Calculated properties

With CCSD(T)//PBE0-D3(BJ), we obtain for the gas-phase reaction RuO3 → RuO + O2 (remark: the same calculation in ωB97M-V missed its lab check on main-group barriers; the saddle lies below the separated products; the products need a change of spin) an activation enthalpy at 298 K (one step) of 336.0 kJ/mol.
With rev-vdW-DF2//PBE0-D3(BJ), we obtain for the gas-phase reaction SiH2I2 → SiHI + HI (remark: the same calculation in ωB97M-V missed its lab check on main-group barriers; the saddle lies below the separated products) an activation enthalpy at 298 K (one step) of 219.7 kJ/mol.
Calculations on the gas-phase abstraction Ir(EtCp)(chd) + OH → Ir(cyclo[CH2CHCHCHCHCH])(EtCp) + H2O (chd: 1,3-cyclohexadiene) with PBE0-D3(BJ)//ωB97X-D3(BJ) (remark: the same calculation in ωB97M-V missed its lab check on activation energies; part of the path wasn't followed, so the barrier may be higher) yield an activation enthalpy at 298 K (from separated reactants, doublet path) of -43.3 kJ/mol.
Calculations on the gas-phase reaction BMe2(nBu) → BHMe2 + C4H8 (C4H8: 1-butene) with ωB97M-V//PBE0-D3(BJ) (remark: this method missed its lab check) yield an activation enthalpy at 298 K (one step) of 132.6 kJ/mol, a Gibbs energy of activation at 298 K and 1 bar (one step) of 140 kJ/mol, a Gibbs energy of activation at 500 K and 1 bar (one step) of 143 kJ/mol and a Gibbs energy of activation at 700 K and 1 bar (one step) of 146 kJ/mol.
With ωB97M(2)//PBE0-D3(BJ), we obtain for the gas-phase reaction GeH3(OMe) → GeH4 + HCHO (remark: not checked against measurements; a structure keeps a stray imaginary mode) an activation enthalpy at 298 K (one step) of 286.4 kJ/mol.
With PBE0-D3(BJ)//ωB97X-D3(BJ), we obtain for the gas-phase abstraction TaH3Cp2 + H → TaH2Cp2 + H2 (remark: the same calculation in ωB97M-V missed its lab check on activation energies; strong spin-orbit coupling is left out) an activation enthalpy at 298 K (from separated reactants, doublet path) of -6.5 kJ/mol.
Calculations on the gas-phase reaction Al(CH3CH(CH2)CH3)2Br → Al(CH3CH(CH2)CH3)(CH3)Br + CH3CHCH2 with r²SCAN-D4//PBE0-D3(BJ) (remark: the same calculation in ωB97M-V missed its lab check on main-group barriers) yield an activation enthalpy at 298 K (one step) of 126.3 kJ/mol.
With CCSD(T)//PBE0-D3(BJ), we obtain for the gas-phase reaction Ti(NMe2)3(NEt2) → Ti(NHEt)(NMe2)3 + C2H4 (remark: not checked against measurements) an activation enthalpy at 298 K (one step) of 266.7 kJ/mol.
With PBE0-D3(BJ)//ωB97X-D3(BJ), we obtain for the formation of ScCl2 and HCl from ScCl3 and a free H atom via gas-phase abstraction (remark: the same calculation in ωB97M-V missed its lab check on activation energies; the saddle lies below the separated products) an activation enthalpy at 298 K (from separated reactants, doublet path) of 9.5 kJ/mol.
With r²SCAN-D4//PBE0-D3(BJ), we obtain for the gas-phase reaction Ru(EtCp)Me(CO)2 + NH3 → RuMe(NH2)(CO)2 + EtCpH (remark: not checked against measurements; the saddle lies below the separated products; the barrier from the reactants' complex may be much higher) an activation enthalpy at 298 K (one step, from separated reactants) of 131.5 kJ/mol.
Calculations on the gas-phase reaction Si(CH3)3(OCH3) + Si(NH2)4 → Si(CH3)3(NH2) + Si(NH2)3(OCH3) (second reactant: a molecular model of an amino group; surface modeled: silicon nitride) with r²SCAN-D4//ωB97X-D3(BJ) (remark: not checked against measurements; part of the path wasn't followed, so the barrier may be higher) yield an activation enthalpy at 298 K (from separated reactants, singlet path) of 79.8 kJ/mol.
Calculations on the gas-phase reaction In(OiPr)3 + NH3 → In(NH2)(OiPr)2 + iPrOH with ωB97M(2)//PBE0-D3(BJ) (remark: not checked against measurements; the saddle lies below the separated products; the reactants first form a complex; the barrier from the reactants' complex may be much higher) yield an activation enthalpy at 298 K (one step, from separated reactants) of -33.1 kJ/mol.